[HSE06] (010) monoclinic RbTlO surface (C2/m), slab thickness = 11.0 Å: CBM depth below vacuum = 1.47 eV
[r2SCAN] (311) cubic Ra2Si surface (Fm-3m), slab thickness = 9.7 Å: mean NN distance = 3.364 angstrom, film thickness t from the outermost nuclear positions = 8.863 angstrom, smallest interatomic separation = 3.247 angstrom
[PBEsol] orthorhombic Ni4GeSi3 (Pmn2_1) (remark: without LO-TO splitting): ω_max(Γ) = 407 cm-1
[HISS] A15 V3Ir (Pm-3n): electronic DOS in a window of about ±0.4 eV centered on the Fermi energy = 0.366 states/eV per atom